SrCeScO4 (space group Cmc21) by r2SCAN+U -> site moments (Ce) 0.93 μB